{"compound": "L21-TiNi₂Al", "system": "neutral Ni vacancy (V_Ni), supercell size: 32 atoms, reference: pure elements", "method": "GGA-PBE", "formation energy [eV]": 1.36}
{"compound": "zabuyelite (lithium carbonate)", "space_group": "C2/c", "system": "neutral O vacancy (V_O) (3-fold site), supercell size: 36 atoms, reference: pure elements", "method": "r2SCAN meta-GGA", "remark": "doubtful: it includes the strain energy of another functional's geometry", "formation energy [eV]": 5.14}
{"compound": "Ga₂AlPAs₂", "space_group": "P3m1", "system": "neutral Al vacancy (V_Al), supercell size: 24 atoms, reference: pure elements", "method": "DFT-LDA", "remark": "doubtful: it includes the strain energy of another functional's geometry", "formation energy [eV]": 3.89}
{"compound": "Pd₆GeSi₂", "space_group": "P3", "system": "neutral Si vacancy (V_Si) (site 2 of 2), supercell size: 27 atoms, reference: pure elements", "method": "GGA-PBE", "formation energy [eV]": 2.54}
{"compound": "Ge2InSbTe5", "space_group": "P3m1", "system": "neutral Ge vacancy (site 2 of 2), 36-atom cell, from the pure elements", "method": "rVV10", "formation energy [eV]": 1.00}
{"compound": "GaAl₃P₃As", "space_group": "R3m", "system": "neutral P vacancy (V_P) (next to 1 Al and 3 Ga), supercell size: 32 atoms, reference: pure elements", "method": "r2SCAN meta-GGA", "remark": "doubtful: it includes the strain energy of another functional's geometry", "formation energy [eV]": 3.65}
{"compound": "2H-tungsten diselenide", "system": "neutral W vacancy (V_W), W-rich limit, 24-atom supercell", "method": "PBE+D3(BJ)", "formation energy [eV]": 4.83}
{"compound": "YNi₂Si₂", "space_group": "I4/mmm", "system": "neutral Y vacancy (V_Y), supercell size: 25 atoms, reference: pure elements", "method": "RPBE", "remark": "doubtful: it includes the strain energy of another functional's geometry", "formation energy [eV]": 4.57}
{"compound": "B₂NP", "space_group": "P3m1", "system": "neutral antisite P on the B sublattice (P_B) (3-fold site), supercell size: 36 atoms, reference: pure elements", "method": "PET-OMat-S (machine-learned potential)", "formation energy [eV]": 2.66}
{"compound": "In₂TeSe", "space_group": "P4/mmm", "system": "neutral antisite Se on the In sublattice (Se_In) (next to 4 Se and 2 Te), supercell size: 32 atoms, reference: pure elements", "method": "r2SCAN meta-GGA", "remark": "doubtful: it includes the strain energy of another functional's geometry", "formation energy [eV]": 0.95}
{"compound": "ZrTaC₂", "space_group": "R3̄m", "system": "neutral Ta vacancy (V_Ta), supercell size: 28 atoms, reference: pure elements", "method": "PET-MAD-S 1.6 (machine-learned potential)", "formation energy [eV]": 6.39}
{"compound": "Ga₃Al₃As₅Sb", "space_group": "P3m1", "system": "neutral Ga vacancy (V_Ga) (next to 3 As and 1 Sb), supercell size: 48 atoms, reference: pure elements", "method": "r2SCAN meta-GGA", "remark": "doubtful", "formation energy [eV]": 2.99}